## Cs2NaTlF6 [Fm-3m]
r²SCAN results
volume: 18.2 Å³ per atom

## Co₄Fe₇Si₅ [No. 121]
r²SCAN results
volume: 10.6 Å³ per atom